Computed values

At the SevenNet-0 (machine-learned potential) level, the (010) Hg2Zn3SeTe4 surface (space group No. 44) (4.3 Å slab) shows a γ_surf of 0.11 J m⁻².

At the PBEsol level, the (0001) surface of InCu3O2 (space group R-3m) (9.7 Å film) shows a density of states N(E) averaged over approximately EF ± 0.2 eV of 0.052 states/eV per atom.

At the r²SCAN+rVV10 level, the (110) surface of TiZrCN (space group P4/mmm) (11.2 Å film) shows a density of states N(E) averaged over approximately EF ± 0.2 eV of 0.354 states/eV per atom.

At the r2SCAN level, a neutral Va_{Se} center (next to 2 Ga and 4 In) in ordered In0.5Ga0.5Se (space group No. 123) (32-atom simulation cell, with respect to the elemental phases) (remark: doubtful: it includes the strain energy of another functional's geometry) shows a formation enthalpy of 1.11 eV.